Computed values

tetragonal BaAl2Te4 (space group P4/nbm, No. 125)
functional: HSE
E_form: -1.08 eV/atom

Mg2HgS3 (space group Fdd2)
functional: r²SCAN
E_form: -1.18 eV/atom